Simulation summary

Task: estimate the revPBE result for SiGe [P63/mmc, hexagonal] (remark: doubtful: it includes the strain energy of another functional's geometry).
Answer: energy relative to the Cm structure 349.5 meV/atom

Q: What does SCAN give for rhombohedral cadmium metastannate (remark: doubtful: it includes the strain energy of another functional's geometry)?
A: The energy relative to the Cm structure is -130.2 meV/atom.

Q: What does DFT (PBE) give for SiSn [P63mc, hexagonal]?
A: The energy relative to the Cm structure is 36.74 meV/atom.

Q: What does MACE-MPA-0 (machine-learned potential) give for ZnMgO2 [R-3m, rhombohedral]?
A: The energy relative to the Cm structure is 38.95 meV/atom.